Simulation summary

At the PET-OMAD-S (machine-learned potential) level, ZnSnAsSb (No. 160) (under uniaxial strain of +2% in the [1-100] direction) shows a total energy per atom referenced to zero strain of 2.332 meV/atom and a σ_uniaxial (tensile > 0) of 1.360 GPa.

According to PBE, RuCo4Si10 (Immm) (+1.5% biaxial strain in the (001) plane, other dimensions held) has a density of electronic states g(E) within roughly 0.4 eV on either side of the Fermi level of 0.446 states/eV per atom, a total energy per atom referenced to zero strain of 7.062 meV/atom and an average in-plane stress (tensile positive) of 5.369 GPa.

At the PBEsol level, YSc2AlN4 (No. 10) (remark: without LO-TO splitting) shows a maximum zone-center phonon frequency (no LO-TO splitting) of 686 1/cm.

According to LDA, NaMnF3 (No. 221) (remark: not the ground state) has a maximum site-projected spin moment of 4.883 μ_B.